First-principles data

Crystal, Space group, System, Functional, Density of states within about 0.2 eV of the Fermi level [states/eV per atom], Energy relative to the unstrained cell [meV/atom], "Mean in-plane stress, positive in tension [GPa]"
NaZnSb, P4/nmm, "+3% biaxial strain in the (001) plane, other dimensions held", DFT (PBEsol), 0.163, 9.892, 2.236